DFT results

crystal; system; method; remark; result
a Si dangling bond (backed by three C) near the interface of nitrided SiO2 on the polar faces of 4H-SiC; 0.7 Å into the 4H-SiC from interface 1, the Si face, (0001), of 4H-SiC against nitrided SiO2, total charge 0, reaction: Si-H + NH3 → Si-NH2 + H2; r2SCAN meta-GGA; "one path at one site in one model; an end point may not be fully relaxed; not checked against measurements"; "relative energy of the initial configuration (zero: neutral passivated defect alone + gaseous NH₃) 0.90 eV; ETS − [E(neutral passivated site) + E(NH₃, gas)] 1.45 eV; energy of the final state with respect to the neutral passivated site alone and a free NH₃ molecule 1.25 eV"
silicon dangling bond back-bonded to three oxygen atoms near the interface of SiO₂ with Si₀.₇₅Ge₀.₂₅(001) coherently strained to Si; 3.6 Å into the amorphous SiO2 from interface 2, total charge 0, reaction: Si-H + NH3 → Si-NH2 + H2; RPBE; "one path at one site in one model; the reactants have a lower arrangement; not checked against measurements"; relative energy of the initial configuration (zero: neutral passivated defect alone + gaseous NH₃) 0.67 eV